Calculated properties

* pristine Ru(0001), Cl atom (in Cl4W; bonded to W) of the adsorbed product of the step WCl5 → WCl4* + Cl*, coverage 0.99 per nm²: r²SCAN on r²SCAN+rVV10 geometries (remark: the product may have lower forms) Bader charge of Cl (ground state) -0.52 e, Bader charge of Cl (with the core hole, counting its charge) 0.02 e, adsorbate's gain of Bader electrons with the core hole (which overstates the charge transfer) 0.84
* amorphous Al2O3 with 7.2 OH per nm², Cl atom (in HCl, which has no bond to the surface; bonded to H) of reacted PCl3 (split into Cl2P (on O) and HCl (with H from the slab, with no bond to the surface)), coverage 0.90 per nm²: r²SCAN on r²SCAN+rVV10 geometries (remark: one small patch, and a learned potential made the glass; the surface is metastable, as it has a lower form; other products may be lower) Bader charge of Cl (ground state) -0.39 e, Bader charge of Cl (with the core hole, counting its charge) 0.22 e, adsorbate's gain of Bader electrons with the core hole (which overstates the charge transfer) 0.09